Relaxed structures from a DFT study of Sc on Zr's site in HfZrO4 (P-1)

They can include metastable forms and reference structures, such as a clean host or a free molecule. Learned potentials proposed many of the starting structures, and made any amorphous part.

A periodic cell (Hf12O48ScZr11, net moment 1 μB), relaxed in HSE06:
72
Lattice="-6.0065 5.1987 -5.2178 -6.0416 -5.2094 -5.2139 -3.3502 0.0228 10.493" pbc="T T T"
O -8.535 -0.867 -6.996
Sc -10.328 0.098 -6.792
Hf -7.375 -2.381 -6.299
O -9.012 1.679 -6.013
O -10.954 -1.304 -5.303
O -6.268 -3.939 -5.102
O -11.365 1.296 -5.061
O -6.263 1.278 -5.096
O -8.107 -1.75 -4.394
O -8.088 3.474 -4.428
Hf -9.847 -2.808 -4.117
Hf -9.843 2.413 -4.059
Zr -12.039 -0.211 -3.694
Zr -6.921 -0.236 -3.687
O -8.643 0.879 -3.449
O -5.342 -1.353 -2.707
O -10.474 -1.333 -2.699
O -5.36 3.829 -2.727
O -5.868 -3.863 -2.492
O -5.807 1.326 -2.474
O -10.93 1.36 -2.442
O -2.544 -0.963 -1.808
O -12.779 -0.862 -1.773
O -7.654 -0.878 -1.791
O -7.655 4.324 -1.787
Zr -9.369 0.209 -1.484
Zr -4.241 0.21 -1.5
Zr -14.475 0.264 -1.476
Hf -6.458 -2.416 -1.067
Hf -6.462 2.82 -1.068
O -8.201 -3.467 -0.765
O -8.189 1.726 -0.779
O -3.046 1.711 -0.794
O -10.042 -1.256 -0.078
O -4.875 -1.292 -0.096
O -5.369 1.251 0.133
O -10.496 1.282 0.171
O -7.218 -1.71 0.826
O -7.216 3.495 0.824
O -12.353 -1.713 0.867
Hf -8.946 -2.794 1.127
Hf -8.921 2.395 1.119
Zr -6.042 -0.211 1.549
Zr -0.908 -0.202 1.538
Zr -11.19 -0.191 1.603
O -7.748 -4.293 1.846
O -7.74 0.893 1.847
O -2.633 0.877 1.825
O -12.871 0.92 1.888
O -9.581 -1.324 2.543
O -4.462 -1.33 2.534
O -9.55 3.893 2.543
O -10.072 -3.841 2.779
O -10.031 1.386 2.787
O -4.93 1.368 2.76
O -6.765 -0.863 3.454
Zr -3.348 0.245 3.731
Zr -8.476 0.229 3.753
Hf -5.583 -2.369 4.194
Hf -5.572 2.84 4.172
Hf -10.584 2.889 4.188
O -7.298 -3.451 4.48
O -7.295 1.747 4.475
O -4.013 -1.249 5.148
O -9.149 -1.242 5.168
O -9.091 3.971 5.158
O -4.477 1.288 5.378
O -6.333 -1.697 6.069
Hf -8.059 -2.814 6.387
Hf -8.024 2.395 6.38
Zr -5.136 -0.206 6.783
O -6.842 0.892 7.101

A periodic cell (Hf12O48ScZr11, charge +3), relaxed in HSE06 with forces of up to 0.28 eV/Å left:
72
Lattice="-6.0065 5.1987 -5.2178 -6.0416 -5.2094 -5.2139 -3.3502 0.0228 10.493" pbc="T T T"
Sc -10.595 0.184 -6.781
O -8.514 -0.211 -6.081
O -8.827 1.172 -5.864
O -11.034 -1.299 -5.355
O -6.268 -3.961 -5.121
O -11.353 1.316 -5.099
O -6.188 1.279 -5.103
O -8.382 -1.028 -4.904
O -8.18 3.447 -4.559
Hf -9.86 2.381 -4.02
Zr -12.065 -0.216 -3.717
Zr -6.786 -0.109 -3.617
O -8.502 1.052 -3.253
O -10.485 -1.34 -2.762
O -5.399 3.847 -2.752
O -5.283 -1.321 -2.666
O -5.928 -3.836 -2.538
O -10.92 1.317 -2.458
O -5.754 1.316 -2.459
O -7.767 -1.101 -2.079
O -7.742 4.24 -1.906
O -2.527 -0.99 -1.832
O -12.784 -0.944 -1.823
Zr -14.416 0.18 -1.49
Zr -9.337 0.197 -1.541
Zr -4.169 0.185 -1.485
Hf -6.49 -2.384 -1.086
Hf -6.516 2.807 -1.097
O -2.985 1.867 -0.79
O -8.164 -3.561 -0.715
O -8.097 1.573 -0.675
O -10.04 -1.269 -0.116
O -4.907 -1.296 -0.091
O -10.476 1.286 0.122
O -5.33 1.256 0.137
O -7.333 -1.601 0.704
O -7.273 3.543 0.757
O -12.343 -1.664 0.902
Hf -8.952 -2.819 1.092
Hf -8.896 2.382 1.115
Hf -3.923 2.4 1.07
Zr -11.142 -0.102 1.444
Zr -0.981 -0.268 1.481
Zr -6.074 -0.236 1.535
O -2.599 1.002 1.78
O -7.688 -4.226 1.895
O -7.72 0.93 1.939
O -12.834 0.854 2.042
O -4.508 -1.35 2.513
O -9.545 3.85 2.533
O -9.858 -1.334 2.605
O -4.934 1.348 2.743
O -10.006 -3.902 2.762
O -10.056 1.33 2.765
O -6.875 -0.995 3.387
Zr -3.36 0.241 3.714
Zr -8.466 0.229 3.772
Hf -10.542 -2.573 4.192
Hf -5.6 -2.388 4.171
Hf -10.575 2.831 4.161
Hf -5.552 2.805 4.162
O -7.236 1.689 4.521
O -7.249 -3.575 4.584
O -4.032 -1.268 5.11
O -9.121 3.933 5.138
O -9.191 -1.325 5.251
O -4.466 1.283 5.373
O -6.34 -1.716 6.053
Hf -8.005 -2.844 6.421
Hf -7.968 2.409 6.383
Zr -5.128 -0.244 6.761
O -6.789 0.91 7.143

A periodic cell (Hf12O48ScZr11, charge +2, net moment 1 μB), relaxed in HSE06 with forces of up to 0.23 eV/Å left:
72
Lattice="-6.0065 5.1987 -5.2178 -6.0416 -5.2094 -5.2139 -3.3502 0.0228 10.493" pbc="T T T"
O -8.584 -0.81 -7.056
O -9.146 1.842 -6.999
Sc -10.441 -0.026 -6.69
Hf -7.445 -2.388 -6.322
O -10.99 -1.345 -5.278
O -6.333 -3.921 -5.13
O -11.198 1.267 -5.095
O -6.264 1.284 -5.102
O -8.159 3.354 -4.556
O -8.142 -1.73 -4.426
Hf -4.866 -2.73 -4.16
Hf -9.856 -2.837 -4.096
Hf -9.895 2.456 -3.963
Zr -12.044 -0.236 -3.654
Zr -6.978 -0.204 -3.678
O -8.676 0.889 -3.438
O -10.486 -1.345 -2.686
O -5.38 -1.335 -2.694
O -5.364 3.832 -2.714
O -5.793 -3.917 -2.566
O -5.819 1.323 -2.476
O -10.955 1.347 -2.395
O -7.702 4.23 -1.875
O -12.817 -0.931 -1.809
O -7.685 -0.928 -1.81
O -2.512 -0.918 -1.816
Zr -9.37 0.19 -1.477
Zr -4.256 0.207 -1.493
Zr -14.478 0.26 -1.455
Hf -6.436 -2.419 -1.078
Hf -6.499 2.778 -1.065
O -3.08 1.721 -0.791
O -8.108 -3.576 -0.726
O -8.186 1.68 -0.745
O -10.016 -1.29 -0.065
O -4.869 -1.307 -0.083
O -5.38 1.235 0.144
O -10.485 1.253 0.211
O -7.206 -1.711 0.778
O -7.262 3.551 0.783
O -12.389 -1.593 0.854
Hf -8.901 -2.834 1.122
Hf -8.903 2.392 1.131
Zr -0.95 -0.245 1.507
Zr -11.037 -0.257 1.588
Zr -6.05 -0.223 1.555
O -2.63 0.852 1.824
O -7.696 0.913 1.889
O -7.666 -4.219 1.951
O -12.538 1.421 2.246
O -9.582 -1.338 2.536
O -9.538 3.891 2.548
O -4.487 -1.334 2.577
O -10.051 -3.842 2.77
O -4.915 1.348 2.783
O -9.966 1.36 2.797
O -6.82 -0.973 3.439
Zr -3.348 0.219 3.745
Zr -8.429 0.235 3.778
Hf -10.527 2.887 4.141
Hf -5.564 2.836 4.179
Hf -5.609 -2.402 4.256
O -7.254 1.715 4.529
O -7.22 -3.641 4.735
O -9.182 -1.259 5.165
O -4.054 -1.279 5.168
O -9.11 3.977 5.174
O -4.442 1.286 5.383
O -6.423 -1.646 6.074
Hf -8.016 2.394 6.393
Zr -5.145 -0.19 6.793
O -6.822 0.938 7.13

A periodic cell (Hf12O48ScZr11, charge +1), relaxed in DD-RSH-CAM with forces of up to 0.38 eV/Å left:
72
Lattice="-6.0065 5.1987 -5.2178 -6.0416 -5.2094 -5.2139 -3.3502 0.0228 10.493" pbc="T T T"
O -8.574 -0.938 -7.079
O -9.143 1.703 -6.875
Sc -10.381 0.025 -6.723
Hf -7.407 -2.398 -6.298
O -10.989 -1.334 -5.294
O -6.279 -3.934 -5.095
O -11.226 1.275 -5.066
O -6.26 1.271 -5.104
O -8.178 3.358 -4.563
O -8.136 -1.715 -4.423
Hf -9.846 -2.822 -4.101
Hf -4.785 -2.762 -4.1
Hf -9.899 2.447 -3.974
Zr -12.047 -0.233 -3.668
Zr -6.965 -0.207 -3.68
O -8.664 0.899 -3.421
O -10.501 -1.334 -2.69
O -5.374 -1.327 -2.695
O -5.381 3.847 -2.744
O -5.825 -3.898 -2.538
O -5.809 1.33 -2.474
O -10.937 1.353 -2.389
O -7.713 4.223 -1.892
O -12.833 -0.946 -1.833
O -7.685 -0.928 -1.818
O -2.501 -0.842 -1.831
Zr -9.365 0.2 -1.473
Zr -4.229 0.223 -1.494
Zr -14.473 0.247 -1.443
Hf -6.434 -2.415 -1.078
Hf -6.487 2.794 -1.073
O -8.113 -3.57 -0.712
O -8.166 1.672 -0.733
O -3.049 1.704 -0.747
O -10.036 -1.279 -0.069
O -4.884 -1.296 -0.087
O -5.364 1.249 0.152
O -10.471 1.262 0.215
O -7.219 -1.692 0.771
O -12.416 -1.58 0.812
O -7.268 3.563 0.762
Hf -8.899 -2.822 1.133
Hf -8.906 2.39 1.129
Zr -0.945 -0.243 1.498
Zr -11.089 -0.253 1.618
Zr -6.054 -0.214 1.55
O -2.62 0.864 1.838
O -7.681 0.936 1.905
O -7.666 -4.221 1.955
O -12.608 1.267 2.249
O -9.58 -1.324 2.528
O -9.578 3.879 2.528
O -4.499 -1.331 2.556
O -10.018 -3.837 2.792
O -9.96 1.35 2.792
O -4.898 1.352 2.79
O -6.827 -0.97 3.413
Zr -3.336 0.226 3.743
Zr -8.442 0.232 3.78
Hf -10.637 2.87 4.092
Hf -5.57 2.842 4.181
Hf -5.612 -2.387 4.253
O -7.243 1.695 4.537
O -7.212 -3.632 4.723
O -4.051 -1.268 5.144
O -9.163 3.958 5.138
O -9.161 -1.275 5.178
O -4.432 1.299 5.396
O -6.408 -1.611 6.043
Hf -8.04 2.405 6.372
Zr -5.157 -0.172 6.785
O -6.82 0.981 7.14

A periodic cell (Hf12O48ScZr11, charge -1), relaxed in DD-RSH-CAM:
72
Lattice="-6.0065 5.1987 -5.2178 -6.0416 -5.2094 -5.2139 -3.3502 0.0228 10.493" pbc="T T T"
O -8.536 -0.918 -7.054
Sc -10.235 0.208 -6.739
Hf -7.374 -2.379 -6.308
Hf -7.378 2.802 -6.29
O -9.056 1.719 -5.97
O -10.95 -1.284 -5.299
O -6.252 -3.944 -5.095
O -6.239 1.265 -5.079
O -11.404 1.297 -5.038
O -8.118 -1.715 -4.421
O -8.102 3.504 -4.421
Hf -9.838 -2.805 -4.116
Hf -9.805 2.369 -4.13
Zr -12.046 -0.211 -3.686
Zr -6.924 -0.232 -3.683
O -8.609 0.897 -3.354
O -10.489 -1.338 -2.698
O -5.349 -1.343 -2.725
O -5.369 3.835 -2.735
O -5.838 -3.854 -2.487
O -5.794 1.334 -2.461
O -10.919 1.338 -2.437
O -12.806 -0.895 -1.793
O -7.663 -0.909 -1.806
O -2.536 -0.893 -1.831
O -7.663 4.309 -1.804
Zr -14.498 0.228 -1.47
Zr -9.35 0.226 -1.475
Zr -4.231 0.224 -1.503
Hf -6.454 -2.416 -1.069
Hf -6.442 2.842 -1.063
O -3.035 1.708 -0.769
O -8.189 -3.49 -0.748
O -8.155 1.71 -0.741
O -10.05 -1.264 -0.086
O -4.913 -1.263 -0.111
O -10.476 1.286 0.174
O -5.352 1.271 0.151
O -12.37 -1.699 0.824
O -7.235 -1.695 0.808
O -7.227 3.518 0.807
Hf -8.936 -2.803 1.126
Hf -8.918 2.396 1.127
Zr -6.035 -0.221 1.542
Zr -0.883 -0.206 1.541
Zr -11.193 -0.207 1.593
O -2.604 0.904 1.847
O -7.749 -4.292 1.869
O -12.848 0.924 1.875
O -7.722 0.915 1.873
O -9.578 -1.33 2.53
O -4.477 -1.337 2.506
O -9.59 3.879 2.52
O -10.058 -3.844 2.784
O -10.027 1.36 2.795
O -4.911 1.358 2.766
O -6.776 -0.888 3.429
Zr -3.34 0.235 3.721
Zr -8.472 0.235 3.753
Hf -5.585 -2.379 4.172
Hf -5.572 2.837 4.17
O -7.293 -3.483 4.483
O -7.275 1.719 4.487
O -4.025 -1.256 5.123
O -9.135 3.948 5.143
O -9.157 -1.252 5.151
O -4.462 1.286 5.383
O -6.341 -1.687 6.043
Hf -8.045 -2.823 6.381
Hf -8.038 2.412 6.368
Zr -5.148 -0.205 6.78
O -6.838 0.923 7.105

A periodic cell (Hf12O48ScZr11, net moment 1 μB), relaxed in DD-RSH-CAM:
72
Lattice="-6.0065 5.1987 -5.2178 -6.0416 -5.2094 -5.2139 -3.3502 0.0228 10.493" pbc="T T T"
O -8.553 -0.903 -7.03
Sc -10.33 0.081 -6.803
Hf -7.379 -2.38 -6.301
O -8.999 1.653 -5.995
O -10.97 -1.31 -5.313
O -6.255 -3.937 -5.092
O -6.257 1.284 -5.088
O -11.347 1.298 -5.05
O -8.101 3.493 -4.453
O -8.121 -1.727 -4.416
Hf -9.844 -2.808 -4.115
Hf -9.843 2.417 -4.049
Zr -12.043 -0.213 -3.696
Zr -6.928 -0.235 -3.686
O -8.63 0.901 -3.427
O -5.356 -1.351 -2.714
O -10.49 -1.328 -2.709
O -5.38 3.827 -2.738
O -5.856 -3.87 -2.483
O -5.789 1.32 -2.464
O -10.915 1.361 -2.431
O -2.551 -0.977 -1.832
O -12.796 -0.882 -1.798
O -7.669 -0.901 -1.813
O -7.674 4.299 -1.812
Zr -9.365 0.208 -1.484
Zr -4.231 0.206 -1.497
Zr -14.466 0.27 -1.475
Hf -6.458 -2.417 -1.067
Hf -6.469 2.815 -1.07
O -8.176 1.702 -0.755
O -3.031 1.689 -0.767
O -8.184 -3.491 -0.74
O -10.054 -1.259 -0.09
O -4.883 -1.296 -0.102
O -5.356 1.251 0.144
O -10.485 1.285 0.18
O -12.37 -1.692 0.839
O -7.23 -1.688 0.802
O -7.232 3.517 0.8
Hf -8.941 -2.792 1.128
Hf -8.919 2.395 1.121
Zr -6.049 -0.21 1.548
Zr -0.917 -0.201 1.537
Zr -11.198 -0.192 1.602
O -7.728 -4.268 1.87
O -12.856 0.941 1.913
O -7.724 0.916 1.871
O -2.618 0.899 1.851
O -9.595 -1.318 2.533
O -4.478 -1.326 2.528
O -9.561 3.899 2.536
O -10.053 -3.841 2.787
O -10.017 1.388 2.796
O -4.915 1.365 2.77
O -6.784 -0.885 3.43
Zr -3.343 0.246 3.735
Zr -8.474 0.23 3.754
Hf -5.589 -2.365 4.197
Hf -5.576 2.841 4.169
Hf -10.58 2.899 4.181
O -7.283 -3.472 4.505
O -7.282 1.725 4.497
O -4.025 -1.25 5.141
O -9.1 3.973 5.147
O -9.162 -1.242 5.16
O -4.463 1.292 5.388
O -6.348 -1.672 6.047
Hf -8.054 -2.816 6.392
Hf -8.02 2.392 6.38
Zr -5.14 -0.204 6.782
O -6.824 0.914 7.125

A periodic cell (Hf12O48ScZr11, charge +3), relaxed in DD-RSH-CAM with forces of up to 0.32 eV/Å left:
72
Lattice="-6.0065 5.1987 -5.2178 -6.0416 -5.2094 -5.2139 -3.3502 0.0228 10.493" pbc="T T T"
Sc -10.589 0.184 -6.772
O -8.524 -0.255 -6.06
O -8.83 1.122 -5.857
O -11.045 -1.302 -5.354
O -6.256 -3.96 -5.119
O -11.346 1.314 -5.101
O -6.177 1.283 -5.101
O -8.389 -1.03 -4.895
O -8.181 3.444 -4.571
Hf -9.86 2.381 -4.021
Zr -12.067 -0.219 -3.715
Zr -6.792 -0.101 -3.62
O -8.5 1.059 -3.247
O -10.495 -1.345 -2.764
O -5.408 3.851 -2.755
O -5.294 -1.312 -2.673
O -5.919 -3.837 -2.535
O -10.91 1.314 -2.456
O -5.748 1.319 -2.46
O -7.762 -1.082 -2.075
O -7.743 4.238 -1.916
O -2.533 -0.995 -1.844
O -12.787 -0.948 -1.832
Zr -14.408 0.181 -1.492
Zr -9.336 0.196 -1.539
Zr -4.17 0.178 -1.492
Hf -6.495 -2.384 -1.091
Hf -6.52 2.807 -1.099
O -2.976 1.858 -0.773
O -8.167 -3.558 -0.715
O -8.099 1.574 -0.67
O -10.047 -1.264 -0.118
O -4.92 -1.297 -0.096
O -10.471 1.291 0.127
O -5.321 1.251 0.139
O -7.331 -1.602 0.702
O -7.278 3.549 0.746
O -12.346 -1.65 0.892
Hf -8.95 -2.817 1.093
Hf -8.892 2.387 1.115
Hf -3.923 2.392 1.073
Zr -11.144 -0.095 1.443
Zr -0.983 -0.261 1.479
Zr -6.079 -0.238 1.535
O -2.6 0.99 1.788
O -7.685 -4.229 1.899
O -7.713 0.937 1.945
O -12.828 0.866 2.045
O -4.52 -1.356 2.508
O -9.557 3.852 2.532
O -9.867 -1.338 2.596
O -4.921 1.345 2.748
O -9.989 -3.901 2.77
O -10.045 1.328 2.767
O -6.876 -0.991 3.378
Zr -3.355 0.243 3.714
Zr -8.458 0.235 3.77
Hf -10.54 -2.577 4.192
Hf -5.605 -2.386 4.17
Hf -10.572 2.834 4.158
Hf -5.551 2.805 4.162
O -7.229 1.686 4.532
O -7.25 -3.571 4.585
O -4.04 -1.264 5.106
O -9.131 3.933 5.132
O -9.202 -1.323 5.243
O -4.46 1.285 5.381
O -6.346 -1.701 6.039
Hf -8.002 -2.84 6.421
Hf -7.959 2.416 6.382
Zr -5.134 -0.241 6.764
O -6.782 0.923 7.158

A periodic cell (Hf12O48ScZr11, charge +2, net moment 1 μB), relaxed in DD-RSH-CAM with forces of up to 0.11 eV/Å left:
72
Lattice="-6.0065 5.1987 -5.2178 -6.0416 -5.2094 -5.2139 -3.3502 0.0228 10.493" pbc="T T T"
O -8.571 -0.934 -7.067
O -9.111 1.775 -6.926
Sc -10.365 0.043 -6.723
Hf -7.412 -2.415 -6.302
O -10.988 -1.321 -5.294
O -6.275 -3.939 -5.106
O -11.214 1.294 -5.075
O -6.253 1.269 -5.105
O -8.171 3.364 -4.598
O -8.151 -1.725 -4.44
Hf -9.853 -2.825 -4.101
Hf -4.785 -2.759 -4.1
Hf -9.891 2.461 -3.975
Zr -12.042 -0.223 -3.668
Zr -6.99 -0.227 -3.686
O -8.665 0.901 -3.431
O -10.501 -1.331 -2.694
O -5.368 -1.31 -2.689
O -5.37 3.864 -2.739
O -5.815 -3.889 -2.542
O -5.846 1.358 -2.479
O -10.933 1.353 -2.386
O -7.721 4.232 -1.91
O -12.84 -0.946 -1.837
O -7.685 -0.927 -1.827
O -2.584 -0.918 -1.811
Zr -9.363 0.201 -1.468
Zr -4.377 0.287 -1.48
Zr -14.466 0.245 -1.442
Hf -6.438 -2.418 -1.075
Hf -6.51 2.838 -1.067
O -3.036 1.627 -0.75
O -8.111 -3.57 -0.714
O -8.174 1.684 -0.73
O -10.032 -1.28 -0.071
O -4.898 -1.267 -0.085
O -5.393 1.274 0.144
O -10.469 1.268 0.226
O -7.219 -1.693 0.773
O -12.404 -1.585 0.814
O -7.282 3.586 0.764
Hf -8.889 -2.82 1.126
Hf -8.9 2.385 1.134
Zr -0.934 -0.232 1.495
Zr -11.078 -0.264 1.62
Zr -6.053 -0.219 1.558
O -2.612 0.877 1.836
O -7.675 0.931 1.908
O -7.674 -4.217 1.964
O -12.588 1.274 2.245
O -9.578 -1.359 2.539
O -4.49 -1.327 2.56
O -9.638 3.862 2.551
O -10.056 -3.885 2.789
O -9.938 1.305 2.799
O -4.899 1.358 2.775
O -6.807 -0.983 3.425
Zr -3.334 0.235 3.721
Zr -8.411 0.202 3.784
Hf -10.543 2.761 4.149
Hf -5.572 2.85 4.169
Hf -5.595 -2.406 4.262
O -7.24 1.689 4.543
O -7.208 -3.625 4.731
O -4.049 -1.255 5.146
O -9.141 3.95 5.142
O -9.168 -1.28 5.181
O -4.435 1.307 5.375
O -6.394 -1.601 6.092
Hf -8.008 2.416 6.382
Zr -5.127 -0.136 6.719
O -6.824 0.967 7.164

A periodic cell (Hf12O48ScZr11, charge +2, net moment 1 μB), relaxed in HSE06 with forces of up to 0.44 eV/Å left:
72
Lattice="-6.0065 5.1987 -5.2178 -6.0416 -5.2094 -5.2139 -3.3502 0.0228 10.493" pbc="T T T"
O -8.553 -0.896 -7.032
O -9.132 1.823 -6.95
Sc -10.372 0.046 -6.718
Hf -7.404 -2.412 -6.3
O -10.97 -1.321 -5.286
O -6.289 -3.942 -5.111
O -11.224 1.291 -5.087
O -6.267 1.271 -5.113
O -8.165 3.353 -4.58
O -8.137 -1.75 -4.416
Hf -9.859 -2.83 -4.102
Hf -4.8 -2.758 -4.106
Hf -9.896 2.458 -3.976
Zr -12.033 -0.224 -3.665
Zr -6.989 -0.22 -3.687
O -8.684 0.882 -3.451
O -10.484 -1.34 -2.684
O -5.368 -1.316 -2.688
O -5.353 3.863 -2.732
O -5.832 -3.889 -2.545
O -5.851 1.355 -2.488
O -10.951 1.35 -2.395
O -7.704 4.248 -1.885
O -12.82 -0.929 -1.815
O -7.672 -0.909 -1.805
O -2.565 -0.91 -1.8
Zr -9.367 0.2 -1.47
Zr -4.357 0.26 -1.492
Zr -14.469 0.245 -1.448
Hf -6.438 -2.421 -1.075
Hf -6.497 2.829 -1.066
O -3.043 1.647 -0.777
O -8.187 1.704 -0.754
O -8.126 -3.552 -0.736
O -10.02 -1.279 -0.061
O -4.884 -1.275 -0.079
O -5.397 1.263 0.133
O -10.479 1.264 0.216
O -7.205 -1.714 0.795
O -12.399 -1.589 0.84
O -7.26 3.564 0.782
Hf -8.895 -2.822 1.121
Hf -8.899 2.388 1.131
Zr -0.934 -0.234 1.499
Zr -11.062 -0.26 1.621
Zr -6.045 -0.219 1.558
O -2.635 0.851 1.815
O -7.686 -4.236 1.938
O -7.692 0.91 1.885
O -12.604 1.269 2.229
O -9.562 -1.359 2.548
O -4.478 -1.333 2.571
O -9.599 3.866 2.553
O -10.067 -3.876 2.784
O -9.958 1.318 2.791
O -4.916 1.356 2.771
O -6.796 -0.964 3.447
Zr -3.344 0.229 3.729
Zr -8.42 0.209 3.782
Hf -10.545 2.79 4.142
Hf -5.567 2.848 4.176
Hf -5.59 -2.407 4.26
O -7.256 1.713 4.522
O -7.218 -3.613 4.71
O -9.16 -1.272 5.185
O -4.039 -1.258 5.16
O -9.13 3.955 5.151
O -4.452 1.303 5.375
O -6.39 -1.624 6.108
Hf -8.017 2.413 6.38
Zr -5.127 -0.148 6.745
O -6.836 0.951 7.137

A periodic cell (Hf12O48ScZr11, charge +2, net moment 1 μB), relaxed in DD-RSH-CAM with forces of up to 0.41 eV/Å left:
72
Lattice="-6.0065 5.1987 -5.2178 -6.0416 -5.2094 -5.2139 -3.3502 0.0228 10.493" pbc="T T T"
O -8.607 -0.832 -7.089
O -9.143 1.804 -6.998
Sc -10.46 -0.051 -6.689
Hf -7.448 -2.384 -6.321
O -11.012 -1.358 -5.282
O -6.326 -3.91 -5.127
O -11.183 1.261 -5.088
O -6.251 1.291 -5.092
O -8.163 3.367 -4.567
O -8.157 -1.701 -4.448
Hf -4.866 -2.719 -4.166
Hf -9.85 -2.834 -4.093
Hf -9.892 2.456 -3.96
Zr -12.051 -0.241 -3.654
Zr -6.982 -0.198 -3.675
O -8.66 0.912 -3.412
O -10.502 -1.341 -2.691
O -5.392 -1.333 -2.7
O -5.387 3.825 -2.719
O -5.771 -3.92 -2.565
O -5.801 1.312 -2.467
O -10.939 1.35 -2.388
O -7.717 4.208 -1.893
O -12.83 -0.946 -1.826
O -7.699 -0.946 -1.83
O -2.508 -0.914 -1.833
Zr -9.369 0.19 -1.479
Zr -4.234 0.203 -1.488
Zr -14.468 0.267 -1.451
Hf -6.439 -2.417 -1.08
Hf -6.507 2.761 -1.065
O -3.067 1.712 -0.766
O -8.093 -3.597 -0.705
O -8.175 1.654 -0.72
O -10.026 -1.293 -0.073
O -4.88 -1.314 -0.089
O -5.363 1.232 0.158
O -10.476 1.251 0.221
O -7.22 -1.694 0.757
O -12.394 -1.588 0.834
O -7.277 3.562 0.764
Hf -8.896 -2.839 1.124
Hf -8.904 2.391 1.134
Zr -0.951 -0.239 1.511
Zr -11.035 -0.267 1.579
Zr -6.059 -0.222 1.551
O -2.61 0.875 1.848
O -7.684 0.932 1.912
O -7.648 -4.203 1.971
O -12.526 1.43 2.256
O -9.594 -1.336 2.527
O -9.546 3.897 2.544
O -4.503 -1.327 2.565
O -10.03 -3.838 2.779
O -4.898 1.347 2.792
O -9.961 1.364 2.806
O -6.841 -0.985 3.414
Zr -3.343 0.217 3.749
Zr -8.431 0.244 3.777
Hf -10.531 2.902 4.138
Hf -5.568 2.832 4.177
Hf -5.617 -2.394 4.254
O -7.241 1.697 4.55
O -7.215 -3.645 4.75
O -9.192 -1.257 5.161
O -4.064 -1.285 5.159
O -9.121 3.986 5.167
O -4.425 1.286 5.389
O -6.434 -1.626 6.044
Hf -8.015 2.392 6.397
Zr -5.152 -0.191 6.792
O -6.806 0.961 7.152
